Computed values

Ir_i in a-SiBCN:H (8% H), q = +1 e, Fermi level in mid-gap, arithmetic mean over the global-minimum sites of the cells / HSE06 on r2SCAN geometries (remark: not checked against measurements; the glass is a bond-switching model; the guest binds to a flaw of the glass in some cells; an electronic state is unsure; the glass settled further in some cells) / solution energy (against a free Ir atom) -6.56 eV
bare (110)-oriented Ta, band of the bend of CH bonded to two C and two Ta (mixed with the skeletal bend at CH bonded to two C and two Ta; the 9th highest in wavenumber of 9 such; one mode per cell) at the reacting site after the step RuCp2 → Ru(C5H5)* + C5H5*, cell area 1.2 nm² / r2SCAN+rVV10 (remark: not checked against measurements; the product may have lower forms) / infrared intensity (per cell, field normal to the surface) 0.8 km/mol
a shorted capacitor of polar (Pca21) Hf0.5Zr0.5O2 (001) between NbN(110) electrodes, 8 cation planes thick, ordered alloy, rock-salt NbN strained to fit the film, abrupt single-domain model, polarization counted from cubic fluorite / LDA on r2SCAN+rVV10 geometries (remark: the same calculation in r2SCAN+rVV10 missed its lab check; includes any change in the interface's bonding) / change in the electron barrier on polarization switching (pointing away from the electrode minus toward it) 1.44 eV
4-layer stack of H-MoTe2 in AbA BcB CbC BaB stacking, anion positions in capital letters, lowest atomic plane first / rev-vdW-DF2 (remark: not checked against measurements; sensitive to the choice of valence shells) / interlayer binding energy (per interface) 23.20 meV/Å²
fluorinated alpha-Al2O3(0001), 10.2 F/nm², top Al atom (originally bonded to 3 F and 3 O) carrying 2 SCH3 (the surface has 2 F fewer), on a reconstructed surface, cell area 1.37 nm² / r2SCAN+rVV10 (remark: the surface has many rebuilt forms, and lower ones may exist) / Bader charge of the Al atom 2.54 e / total Bader charge of the ligands -1.48 e / outward displacement of the Al atom 0.09 Å / length of the Al atom's shortest bond to the surface 1.76 Å / number of the Al atom's remaining bonds to the surface 4
Si2N2O (Cmc21), Al on Si's site next to a vacancy of O, charge -1, C1 symmetry, local vibrational mode: the highest of 2, mostly of atoms other than the defect's Al, in a phonon gap / r2SCAN / share of the mode's kinetic energy (on an N 1.87 Å from the defect's Al) 0.23 / share of the mode's kinetic energy (on an N 1.86 Å from the defect's Al) 0.20 / share of the mode's kinetic energy (on an N 1.85 Å from the defect's Al) 0.16 / share of the mode's kinetic energy (on the defect's Al) 0.03 / share of the mode's kinetic energy (on a nearby Si, the higher in share of 2 such) 0.03 / share of the mode's kinetic energy (on a nearby Si, the lower in share of 2 such) 0.02
Si–H bond cleavage in the silicon cluster model Si(SiH3)2(OH)-H by OH⁻ in aqueous solution, 3 additional explicit H₂O, etchant at 1 mol L⁻¹, associative reaction path / r2SCAN-D4/SMD//B3LYP-D4 (remark: this method missed its lab check; no saddle was found, so a constrained structure stands in for it) / Gibbs energy of the first transition state relative to the separated reactants (Si-O forms, 25 °C) 28.1 kJ/mol / Gibbs energy of the second transition state relative to the separated reactants (Si-H breaks, 25 °C) 32.3 kJ/mol
Si(111) with one Cl bonded to every outermost Si atom, etch step (*Si)3SiCl + H(g) → (*Si)2SiHCl + *Si• (H• breaking the Si-Si back bond), 1.15 nm² surface cell / HSE06-D3(BJ)//r2SCAN+rVV10 with a ωB97M-V cluster correction (remark: r2SCAN+rVV10 missed its lab check on barriers; semilocal DFT tends to lower or remove radicals' barriers; the saddle may be that of another motion) / activation barrier (from the adsorbed state) 0.31 eV / transition-state energy (relative to the separated reactants) 0.33 eV / reverse barrier 0.87 eV / overall barrier (largest rise from any state to a later one) 0.33 eV